Relaxed structures from a DFT study of the aqueous oxidation of the Ge-Si bond of GeH(OH)2-SiH3 (a cluster model of SiGe) by ClO⁻; 3 further explicit waters, multistep oxidation

They can include metastable forms and fragments. Learned potentials proposed many of the starting structures.

The reactants' complex (1 Cl, 1 Ge, 12 H, 6 O and 1 Si atoms, charge -1, singlet), relaxed in B3LYP-D4 in a continuum of water:
21
pbc="F F F"
O -1.677 0.12 0.63
Ge -0.613 -0.746 1.819
O -0.744 -2.517 1.447
Si 1.656 -0.005 1.553
O -0.514 -0.234 -1.722
Cl -1.675 -0.334 -2.961
O 0.615 2.17 -1.709
O -0.996 2.853 0.497
O 0.328 -2.664 -1.096
H -1.296 0 -0.294
H -1.3 -0.575 3.181
H -0.335 -2.689 0.563
H 2.554 -0.865 2.365
H 2.036 -0.105 0.123
H 1.781 1.402 2.005
H 0.199 1.26 -1.779
H 0.375 2.624 -2.529
H -1.323 1.939 0.651
H -0.405 2.738 -0.281
H 0.039 -1.743 -1.376
H 1.295 -2.63 -1.084

The products' complex (1 Cl, 1 Ge, 12 H, 6 O and 1 Si atoms, charge -1, singlet), relaxed in B3LYP-D4 in a continuum of water:
21
pbc="F F F"
O 1.186 -1.606 1.427
Ge -0.422 -1.009 1.888
O -0.355 0.569 2.705
Si -1.89 -1.679 -0.864
O -1.332 -0.708 0.355
Cl 1.438 2.767 1.395
O 2.446 0.189 -0.144
O -0.814 1.886 -0.665
O 0.825 0.491 -2.381
H 1.67 -0.967 0.831
H -1.14 -2.019 2.769
H 0.233 1.235 2.268
H -2.497 -0.795 -1.885
H -0.782 -2.459 -1.467
H -2.912 -2.622 -0.344
H 1.939 0.255 -0.987
H 2.225 1.023 0.329
H -0.141 2.266 -0.056
H -1.083 1.053 -0.223
H 1.202 1.056 -3.073
H 0.205 1.075 -1.877

An intermediate (1 Cl, 1 Ge, 12 H, 6 O and 1 Si atoms, charge -1, singlet), relaxed in B3LYP-D4 in a continuum of water:
21
pbc="F F F"
O 0.002 -1.648 2.027
Ge -0.786 -2.036 0.387
O 0.69 -2.706 -0.581
Si -1.539 0.14 -0.738
O -1.682 1.837 -1.49
Cl -3.198 2.627 -1.305
O 1.444 0.788 1.464
O 2.653 -0.839 -0.453
O 0.259 3.029 0.149
H 0.433 -0.769 1.96
H -1.499 -3.371 0.807
H 1.001 -3.555 -0.229
H -0.148 0.232 -1.265
H -2.593 -0.497 -1.567
H -1.971 0.617 0.603
H 1.901 0.29 0.747
H 1.011 1.546 1.016
H 1.96 -1.546 -0.546
H 2.712 -0.429 -1.329
H -0.449 2.711 -0.458
H -0.203 3.58 0.799
